Calculated properties

- BaMnAl3 in Pm-3m, neutral Al vacancy, 40-atom cell: HSE06 (remark: doubtful: the cells may be in different spin or electronic states, so their differences needn't come from the stated change) DOS within ~0.4 eV of E_F 0.340 states/eV per atom
- LaRh6Si4 in P-6m2, Ga(Si) defect (8-fold site), sublattice concentration 1/12: HSE06 DOS within ~0.4 eV of E_F 0.267 states/eV per atom
- PdNi2 in P-3m1, (10-10) surface, 4.5 Å film: vdW-DF2 work function Φ 5.31 eV
- Zn2CdBeS2Te2 in Pm: HSE06 a-axis lattice constant 7.020 angstrom, lattice parameter b 4.088 angstrom, unit-cell edge length c 7.119 angstrom, calculated density 4.926 g/cm³, average nearest-neighbor distance 2.334 angstrom, average distance from Cd to its 4 nearest neighbors 2.606 angstrom